First-principles data

ordered Hf0.8Ti0.2N [I4/mmm], neutral O interstitial (O_i), 50-atom cell, from the pure elements by DFT-LDA (remark: doubtful: it includes the strain energy of another functional's geometry) -> defect formation energy -1.2 eV